Simulation summary

At the r²SCAN level, BaPbTi2O6 (space group Amm2, #38) shows a heat of formation of -3.0 eV/atom. According to HSE, BaSrZr2As4O16 (space group C2/m, #12) has a theoretical energy band gap of 5.5 eV. At the PBEsol+SOC level, OsPd8 (space group I4/mmm, #139) shows a magnetic moment per atom of 0.0 μB/atom. At the GGA-PBEsol level, MoP2 (space group Pa-3, #205) shows a DOS near EF (about ±0.4 eV) of 0.929 states/eV per atom, a spin polarization near the Fermi level of 26.64 %, a max. atomic spin moment ms of 1.454 Bohr magnetons and a structural energy difference relative to the C2/m form of 839.6 meV/atom. At the PBEsol+DMFT level, HfTi2Cr2N5 (space group R3m, #160) (R3m configuration, 30% heteroatomic pairs) (remark: not the ground state) shows a max. long-lived d moment (PM state) of 2.370 Bohr magnetons and a max. instantaneous d moment of 2.736 Bohr magnetons. At the HLE17 level, Au2Bi2ZrO4Se2 (space group I4/mmm, #139) shows a theoretical energy band gap of 0.9 eV. According to r²SCAN, Ta5Fe (space group P4/mmm, #123) has a bulk modulus of 201 GPa. According to r²SCAN, NiVSb2 (space group P63/mmc, #194) has a DOS near EF (about ±0.2 eV) of 0.632 states/eV per atom, a G_VRH of 59.49 GPa, a polycrystalline Young's modulus (Hill) of 153.1 GPa, an elastic tensor component C11 of 172.3 GPa, an elastic tensor component C12 of 78.19 GPa and an elastic tensor component C13 of 96.52 GPa.